First-principles data

1. yttrium aluminum fluoride (YAlF6) (Fm-3m): DFT-HSE06 calculated smallest direct gap 9.557 eV
2. Cu2GeS2Se (Imm2): DFT (LDA) volume 18.9 Å³/atom
3. LiIn2SbTe2 (I-4m2), -1.5% biaxial strain in the (110) plane: PET-OMAD-S (machine-learned potential) volume 32.7 Å³/atom
4. AgScSiSe4 (I-4): DFT-r2SCAN hole mass (harmonic mean over directions) 1.745 m_e
5. intermetallic Pd4ZnCuAl2 (Cmmm): HISS longitudinal speed of sound in a polycrystal 4.922 km/s, transverse speed of sound in a polycrystal 2.165 km/s, elastic Debye temperature 303.1 K
6. intermetallic Cr2Pt (Fd-3m): DFT-PBEsol energy of formation -0.06 eV/atom
7. platinum indium germanide (Pt6InGe) (I-42m): vdW-DF3-opt2 density of states within about 0.2 eV of the Fermi level 0.519 states/eV per atom
8. Pb4HgS2Se3 (R3m): vdW-DF2 (remark: doubtful: the gap is so narrow that the bands may be inverted) hole mass (harmonic mean over directions) 0.689 m_e